Simulation summary

* HfTa2Ti3N6 (space group P-6m2): OFR2 atomic volume 10.2 Å^3/atom
* HfTiC$_2$ (space group #123): PBEsol ΔE$_f$ -0.91 eV/atom
* MgPdGa (space group #107): HSE06 DOS within ~0.2 eV of E$_F$ 0.243 states/eV per atom, average Fermi velocity 9.991 10⁵ m/s
* GaAl$_3$BP$_5$ (space group #160), +2% biaxial strain in the (0001) plane, other dimensions held: PBEsol (remark: doubtful) mean clamped-ion dielectric constant 9.650, orientationally averaged refractive index in the long-wavelength limit 3.106
* zirconium disulfide (space group #166): HSE06 computed E$_{gap}$ 1.58 eV [measured: ZrS2 (phase not stated): band gap 1.7 eV (bulk)]
* In$_7$N$_3$Sb$_4$ (space group #146), at 4 GPa: PET-OMAD-S (machine-learned potential) atomic volume 23.0 Å^3/atom
* Cd5SnS4Se2 (space group P-3m1): PET-OMAD-S (machine-learned potential) bulk elastic modulus 71 GPa
* VSi$_5$C$_6$ (space group #156): HSE06 atomic volume 10.5 Å^3/atom